We ran r2SCAN with hybrid band edges on a-AlLaO₃ on a GaAs(100) substrate (remark: a learned potential made the glass; this method failed its lab check) and found that its barrier height for holes going from GaAs to AlLaO₃ is 2.63 eV and its IPE threshold is 3.37 eV.

We ran r2SCAN+rVV10 with HSE06 band edges on orthorhombic YGe₃(001)/rhombohedral RbHoS₂(0001) (remark: this method failed a lab check: a barrier's change between two metals on one substrate; 4f levels left out) and found that its Schottky barrier Φn is 2.88 eV and its Schottky barrier Φp is 0.27 eV.

We ran r2SCAN+rVV10 on the Ir(111)/InSe monolayer contact and found that its work of adhesion W_adh for rigid separation is 0.896 J/m2, its sheet-to-surface distance is 2.437 angstrom, its contact work function is 5.644 eV and its vacuum level change (sheet-covered minus bare surface) is -0.977 eV.

When tetragonal SrHCl(101) on a cubic GaP(110) substrate is calculated with r2SCAN+rVV10 with HSE06 band edges, the barrier height for holes going from SrHCl to GaP is -1.96 eV and the barrier height for electrons going from GaP to SrHCl is 0.87 eV.

We ran r2SCAN+rVV10 with HSE06 band edges on cubic Cs₂TeBr₆(100) on a spinel MgSc₂S₄(100) substrate and found that its barrier height for holes going from Cs₂TeBr₆ to MgSc₂S₄ is 0.10 eV and its barrier height for electrons going from MgSc₂S₄ to Cs₂TeBr₆ is -0.07 eV.

When a tetragonal NbAs(103)/WC-type MoP(101̄1) junction is calculated with r2SCAN+rVV10, the work of separation per unit area is 2.69 J/m2, the shortest nearest-neighbour distance across the interface is 2.47 angstrom and the ΔΦ (NbAs relative to MoP) is 0.55 eV.

When a hexagonal MoC(101̄0)/cubic Ir(110) junction is calculated with r2SCAN+rVV10, the work of separation per unit area is 5.64 J/m2, the shortest nearest-neighbour distance across the interface is 1.93 angstrom and the ΔΦ (MoC relative to Ir) is 0.49 eV.

We ran a dielectric-dependent hybrid + spin-orbit coupling on the β-Ga₂O₃/β-Al₁.₂₅Ga₀.₇₅O₃ heterojunction on a (010) β-Al₀.₂₅Ga₁.₇₅O₃ substrate (remark: this method failed a lab check: barrier for holes) and found that its barrier height for holes going from β-Ga₂O₃ to β-Al₁.₂₅Ga₀.₇₅O₃ is 0.044 eV.

When the AlAs/In₀.₆₈₇₅Al₀.₃₁₂₅P heterojunction on a (001) In₀.₆₈₇₅Ga₀.₃₁₂₅P substrate is calculated with HSE06 + spin-orbit coupling, the barrier height for electrons going from AlAs to In₀.₆₈₇₅Al₀.₃₁₂₅P is 0.111 eV, the barrier height for holes going from AlAs to In₀.₆₈₇₅Al₀.₃₁₂₅P is 0.119 eV, the computed energy gap of AlAs is 1.874 eV and the computed energy gap of In₀.₆₈₇₅Al₀.₃₁₂₅P is 2.104 eV.

We ran r2SCAN meta-GGA on 6H-SiC(0001̄) with an YIn₃ overlayer and found that its γ_int is 1.55 J/m2.

When tetragonal CaHI(001) on a sillenite Bi₁₂SiO₂₀(110) substrate is calculated with r2SCAN+rVV10 with HSE06 band edges, the barrier height for holes going from CaHI to Bi₁₂SiO₂₀ is -0.41 eV.

When a tetragonal Ti₅Si₄(001)/WC-type MoP(101̄0) junction is calculated with r2SCAN+rVV10, the work of separation per unit area is 3.20 J/m2, the shortest nearest-neighbour distance across the interface is 2.23 angstrom and the ΔΦ (Ti₅Si₄ relative to MoP) is -0.99 eV.

We ran HSE06 with r2SCAN's spin-orbit shift on monolayer ZrSeS stacked on monolayer Mo₀.₅W₀.₅Se₂ and found that its computed energy gap of Mo₀.₅W₀.₅Se₂ is 1.759 eV and its computed energy gap of ZrSeS is 1.376 eV.

When tetragonal CuGaTe₂(110) on a cubic CdSe(110) substrate is calculated with r2SCAN+rVV10 (remark: this method missed its lab check), the barrier height for electrons going from CdSe to CuGaTe₂ is 0.96 eV.

We ran r2SCAN+rVV10 with HSE06 band edges on zinc-blende AlSb(110) on an orthorhombic BaPdS₂(110) substrate and found that its barrier height for holes going from AlSb to BaPdS₂ is 1.08 eV and its barrier height for electrons going from BaPdS₂ to AlSb is 1.43 eV.

We ran r2SCAN+rVV10 on a tetragonal ZnSnAs₂(110)/monoclinic Y₂Si₂O₇(010) junction and found that its work of separation per unit area is 0.72 J/m2, its shortest nearest-neighbour distance across the interface is 2.04 angstrom and its interface dipole Δ is 2.45 eV.